Calculated properties

| Formula | Space group | Case | Theory | Result |
|---|---|---|---|---|
| LaCuZn | Pnma | - | DFT-PBE | V/N 21.3 Å³/atom |
| MnBr3 | R-3c | - | DFT (r2SCAN) | ρ 4.63 g/cm^3; energy relative to competing phases 91 meV per atom; cohesive energy (E_coh) 2.67 eV atom⁻¹; N(E_F) 0.30 per eV per atom |
| Ag4 Gd1 Mg3 | Im-3m, No. 229 | - | DFT (r2SCAN) | theoretical bandgap 0.00 eV |
| MoOs5Si4 | P4/mmm | temperature: 1200 | PET-MAD | mean α_L (300–1200 K) from uMLIP molecular dynamics 8.4 ppm/°C; thermal expansion anisotropy (max − min over the cell axes) from 300 K to 1200 K in MD with a universal interatomic potential 0.0 ppm/°C |
| B5 H4 K1 O10 | Aea2, No. 41 | - | DD-r2SCANH | theoretical bandgap 10.22 eV |
| Ag1 Ba1 P1 | P63/mmc, No. 194 | - | hybrid DFT (HSE06) | theoretical min. direct gap 1.10 eV |
| Fe2 In3 O7 Sn3 | R3m, No. 160 | - | r2SCAN+rVV10 | theoretical bandgap 1.34 eV |
| Al5 Fe4 Nb1 | Cmmm, No. 65 | - | DFT (r2SCAN) | V/N 12.5 Å³/atom |
| Al2 Cr1 Mo1 O6 | R3, No. 146 | - | hybrid DFT (HSE06) | largest local moment 2.32 μB; J_s 0.00 T |
| AsS2BrF6 | P1 | - | r2SCAN+D4 | ρ 3.26 g/cm^3; energy relative to competing phases 38 meV per atom |
| Ni5 P1 Si2 Sr1 | Cmcm, No. 63 | - | DFT (r2SCAN) | V/N 13.8 Å³/atom |
| Co1 Mn3 O8 Tl1 | R3m, No. 160 | - | r2SCAN+rVV10 | V/N 14.0 Å³/atom |